{"compound": "CoPd3Fe3", "space_group": "R3m", "method": "EAM (force field)", "Hill shear modulus [GPa]": 51.81, "Young's modulus E in the Hill approximation [GPa]": 140.9, "C11 [GPa]": 265.3, "C12 [GPa]": 133.8, "C13 [GPa]": 110.4, "C33 [GPa]": 272.6}
{"compound": "Rb2LiScH6 (rubidium lithium scandium hydride)", "space_group": "Fm-3m, No. 225", "method": "r²SCAN", "Hill shear modulus [GPa]": 15.57, "Young's modulus E in the Hill approximation [GPa]": 38.37, "Poisson's ratio (Voigt–Reuss–Hill average)": 0.232, "longitudinal sound speed in the polycrystalline material [km/s]": 4.222, "v_t (polycrystal) [km/s]": 2.494}